WC run on Sn₂ZrSe₃S₃, two-dimensional structure (remark: doubtful: it includes the strain energy of another functional's geometry) finished: mixing enthalpy ΔH_mix with respect to ZrSn₂S₆ and ZrSn₂Se₆ in the same 2D structure = -5.891 meV/atom